Simulation summary

## carbon (Fd-3m), Be<sub>C</sub>–As<sub>C</sub> pair, charge 0, spin 1/2, about C3v symmetry, nucleus: C with 4 C at 1.53 to 1.54 Å, 4.91 Å from the atom with the most spin, mean of 3 alike
HSE results
carbon-13 contact hyperfine coupling: 13.9 MHz
b(¹³C) (where A∥ = a + 2b): 2.19 MHz
∫(ρ↑ − ρ↓) dV over the atom's Voronoi cell: 0.016 electrons
PAW-sphere s spin population of the atom: 0.002 electrons
N<sub>p</sub>↑ − N<sub>p</sub>↓ in the atom's PAW sphere: 0.010 electrons

## 4H-carborundum, Ti<sub>Si</sub>–Be<sub>Si</sub> pair, 4H polytype, charge 0, spin 1, on the hexagonal site of Si and the quasi-cubic site of Si, about Cs symmetry, nucleus: C with 4 Si at 1.89 to 1.90 Å, 3.01 Å from the atom with the most spin, mean of 2 alike
HSE results
carbon-13 contact hyperfine coupling: 4.51 MHz
b(¹³C) (where A∥ = a + 2b): 3.86 MHz
∫(ρ↑ − ρ↓) dV over the atom's Voronoi cell: 0.068 electrons
PAW-sphere s spin population of the atom: 0.003 electrons
N<sub>p</sub>↑ − N<sub>p</sub>↓ in the atom's PAW sphere: 0.043 electrons